| Compound | Symmetry | Case | Functional | Surface energy [J/m2] |
|---|---|---|---|---|
| NaCd2InS4 (sodium cadmium indium sulfide) | I-42m, No. 121 | (100) face, d_slab = 9.0 Å | PET-OMAD-S (machine-learned potential) | 0.6 |